{"formula": "MgCd3S3Se", "sg": "P3m1", "case": "(11-20) surface, 8.3 Å film", "xc": "HSE06", "theoretical E_g^dir [eV]": 2.899}
{"formula": "orthorhombic Ni3V2O8", "sg": "Cmce", "xc": "HSE06", "remark": "doubtful: it includes the strain energy of another functional's geometry", "ΔH_f [eV atom⁻¹]": -2.03}
{"formula": "orthorhombic Pt4ZnAu3", "sg": "Fmm2", "xc": "LDA", "density of states within about 0.4 eV of the Fermi energy [states/eV per atom]": 0.774}
{"formula": "orthorhombic Sn2Se3", "sg": "Pnma", "xc": "SevenNet-l3i5 (machine-learned potential)", "ΔH_f [eV atom⁻¹]": -0.38}
{"formula": "rhombohedral Sc4PtZn2Ga", "sg": "R-3m", "xc": "r²SCAN", "unit-cell edge length a [Å]": 4.689, "c lattice constant [Å]": 22.93}
{"formula": "trigonal Rh2Co", "sg": "P-3m1", "case": "(10-10) surface plane, 6.8 Å thick film", "xc": "HSE06", "remark": "doubtful", "WF [eV]": 4.52}
{"formula": "cubic RuO2", "sg": "Pa-3", "case": "Ru-site Sr, 1 in every 8 substituted", "xc": "r2SCAN+D3(BJ)", "density of states within about 0.4 eV of the Fermi energy [states/eV per atom]": 0.593}
{"formula": "Sr3InAlSi2", "sg": "Imm2", "case": "(100) surface, 8.5 Å film", "xc": "HSE12", "theoretical VBM–CBM gap [eV]": 0.00}
{"formula": "monoclinic In2B5N7", "sg": "Cm", "xc": "r²SCAN", "unit-cell edge length a [Å]": 14.08, "b-axis lattice constant [Å]": 2.709, "c lattice constant [Å]": 6.617}
{"formula": "Pt5ZnAs", "sg": "P4/mmm", "xc": "r2SCAN+rVV10", "density of states within about 0.4 eV of the Fermi energy [states/eV per atom]": 0.428}
{"formula": "triclinic CsTiSeS2", "sg": "P-1", "xc": "HSEsol", "theoretical E_g^dir [eV]": 1.792}
{"formula": "SrZn2F6", "sg": "P-31m", "case": "(11-20) surface, 10.6 Å film", "xc": "HSE06", "theoretical VBM–CBM gap [eV]": 6.63}
{"formula": "tetragonal HfPt8", "sg": "I4/mmm", "case": "neutral O at an interstitial site, supercell of 27 atoms, under platinum-rich conditions", "xc": "r²SCAN", "remark": "doubtful", "formation energy E_f [eV]": 1.68}
{"formula": "triclinic Bi3Sb3S4Te5", "sg": "P1", "case": "Bi-site Pb (next to 3 S and 3 Te), 1 in every 6 substituted", "xc": "LDA", "remark": "doubtful: it includes the strain energy of another functional's geometry", "substitutional energy [eV]": 0.11}
{"formula": "Pt3Al", "sg": "P4/mbm", "case": "Sb substituting for Al, 1 in 8", "xc": "PBEsol", "density of states within about 0.4 eV of the Fermi energy [states/eV per atom]": 0.494}
{"formula": "Y2Pt6Al", "sg": "C2/m", "xc": "PBEsol", "θ_D from elastic constants [K]": 266.5}
{"formula": "monoclinic Pb4SnS3Se2", "sg": "Cm", "case": "(010) surface plane, 8.4 Å thick film", "xc": "HSE06", "theoretical VBM–CBM gap [eV]": 1.75}
{"formula": "TiPt5", "sg": "Cmmm", "case": "(100) surface, 9.7 Å film", "xc": "TM", "WF [eV]": 5.14}
{"formula": "orthorhombic MgZn3STe3", "sg": "Amm2", "case": "neutral vacancy on the Mg sublattice, calculated in a cell of 32 atoms", "xc": "r²SCAN", "mean outward displacement of first-shell atoms from the defect site [Å]": -0.306, "greatest distance moved by any host atom [Å]": 0.342}
{"formula": "tetragonal TaAu", "sg": "P4/mmm", "xc": "HSE06", "theoretical VBM–CBM gap [eV]": 0.00}
{"formula": "CsAgSnCl6", "sg": "P312", "xc": "LDA", "remark": "doubtful: it includes the strain energy of another functional's geometry", "ΔH_f [eV atom⁻¹]": -1.29}
{"formula": "monoclinic Mg2Ge2PAs3", "sg": "C2", "xc": "HSE06", "avg. distance from As to its 4 NNs [Å]": 2.521}
{"formula": "Sc3CoCu2", "sg": "Cmmm", "case": "neutral Sc vacancy (14-fold site), 24-atom cell, from the pure elements", "xc": "PBEsol", "formation energy E_f [eV]": 2.02}
{"formula": "MnRhAs", "sg": "P63mc", "case": "neutral Mn-on-Rh antisite, 36-atom cell, from the pure elements", "xc": "PBEsol", "remark": "doubtful", "formation energy E_f [eV]": 0.60}
{"formula": "K2H2FeOF5", "sg": "C2/c", "xc": "r²SCAN", "largest atomic spin magnetic moment [Bohr magnetons]": 4.148}
{"formula": "SrS3", "case": "(100)-oriented film, ca. 13 Å thick, outermost sulfur exchanged for tellurium", "xc": "r²SCAN", "valence band maximum below the vacuum level [eV]": 5.29}
{"formula": "YCuS2", "sg": "P212121", "case": "(001) surface, 18.5 Å film", "xc": "r²SCAN", "⟨d_NN⟩ [Å]": 2.400, "slab thickness between the outermost nuclei [Å]": 18.39, "minimum nearest-neighbour distance [Å]": 2.188}
{"formula": "trigonal InGa3Al2N6", "sg": "P31m", "case": "(10-10) surface plane, 4.8 Å thick film", "xc": "HSE06", "⟨d_NN⟩ [Å]": 1.852, "slab thickness between the outermost nuclei [Å]": 3.553, "minimum nearest-neighbour distance [Å]": 1.782}
{"formula": "rhombohedral UO2F2", "sg": "R-3m", "case": "two-dimensional crystal, 2 ML", "xc": "HISS+SOC", "conduction band minimum below the vacuum level [eV]": 5.05}
{"formula": "orthorhombic Ni7PdCu4Sn4", "sg": "Pmmm", "xc": "MS1", "density of states within about 0.4 eV of the Fermi energy [states/eV per atom]": 0.558}
{"formula": "Hf3Ti2S4Se6", "case": "neutral Hf-on-Ti antisite defect (next to 4 S and 2 Se) in a sheet, calculated in a cell of 30 atoms", "xc": "PBEsol", "WF [eV]": 5.39}
{"formula": "monoclinic TaWS3Se", "sg": "Pm", "xc": "LDA", "remark": "doubtful: it includes the strain energy of another functional's geometry", "ΔH_f [eV atom⁻¹]": -1.03}